## Mn2SSe (C2/m)
GGA-PBEsol results
remark: doubtful: the gap is so narrow that the bands may be inverted
hole eff. mass (directional harmonic avg.): 0.192 m₀

## ordered SnS0.5Se0.5 (Pmn21, #31)
GGA-PBEsol results
remark: doubtful: it includes the strain energy of another functional's geometry
E_form: -0.46 eV per atom

## NaLaTa2O6 (P4/mmm), +1% biaxial strain in the (110) plane
GGA-PBEsol results
volume: 12.9 A^3/atom

## WMoN2I2 (P-6m2)
PBE+D3(BJ) results
density of states within about 0.2 eV of the Fermi energy: 0.426 states/eV per atom

## Hf2ZrTiN4Br4, atomically thin sheet, in-plane strain: +1.5%, biaxial
DFT-LDA results
calculated smallest direct gap: 1.231 eV

## GeSi2 (Cm, #8)
PET-MAD-S 1.6 (machine-learned potential) results
E_form: 0.00 eV per atom

## ordered NbAs0.5P0.5 (Cm, #8), ε_[100] = +1.6%, uniaxial
PET-OMAD-S (machine-learned potential) results
volume: 16.5 A^3/atom

## CdSn3O4 (Cm)
vdW-DF-cx results
remark: doubtful: it relaxed to a cell whose proportions differ from the given one's by over 8%
calculated band gap: 0.91 eV

## Pb2ZrHfO6 (Fm-3m, #225)
HSE06 hybrid DFT results
calculated band gap: 3.49 eV

## YSc4GaN6 (Cm, #8)
HSE06 hybrid DFT results
calculated band gap: 1.48 eV

## In4NAs3 (R3m, #160), (10-10) plane strained biaxially by -2.4%
PET-OMAD-S (machine-learned potential) results
volume: 24.2 A^3/atom

## Ti3MoSi3Ge (Pmm2, #25), (100) plane strained biaxially by +1.6%
GGA-PBEsol results
volume: 14.7 A^3/atom

## MnCoNi6 (P4/mmm), -1.5% uniaxial strain along [001]
SevenNet-l3i5 (machine-learned potential) results
volume: 11.0 A^3/atom

## Zr2Ag (I4/mmm, #139), at 3 GPa
WC results
density of states within about 0.2 eV of the Fermi energy: 0.675 states/eV per atom
average v_F: 4.110 10⁵ m/s

## Au2CuSn3 (P-3m1, #164), ε_[1-100] = +1%, uniaxial
GGA-PBEsol results
volume: 21.1 A^3/atom

## Zn2NBr (P3m1, #156)
r2SCAN meta-GGA results
remark: doubtful: it includes the strain energy of another functional's geometry
E_form: -0.31 eV per atom

## CaSn2Sb2 (P-3m1, #164)
GGA-PBE results
E_form: -0.23 eV per atom

## β-Ge3N4, P63 starting geometry
revTPSS results
volume: 12.8 A^3/atom

## 15R-ZnS (R3m, #160)
GGA-PBE results
calculated smallest direct gap: 2.266 eV
experimental value: ZnS (zinc blende, F-43m): band gap = 3.68 eV (direct, bulk)

## Au2Pb (Fd-3m)
r2SCAN meta-GGA results
wavenumber of the lowest-lying optical phonon at the Brillouin zone centre (negative if imaginary): -25.26 cm⁻¹

## Ag2PbP2O7 (P-1, #2)
GGA-PBEsol results
electron band mass: 1.39 m₀

## MoO2Se (P4/mmm, #123), at 15 GPa
GGA-PBE results
volume: 16.7 A^3/atom

## HfTiNb2N4 (P2/m, #10), (001) plane strained biaxially by +0.75%
GGA-PBEsol results
density of states within about 0.2 eV of the Fermi energy: 0.401 states/eV per atom
strain energy: 1.699 meV atom⁻¹
mean biaxial stress (tension positive): 3.593 GPa

## ordered W0.5Mo0.5N (Pmm2, #25), (010) plane strained biaxially by +1%
PET-OMAD-S (machine-learned potential) results
volume: 10.1 A^3/atom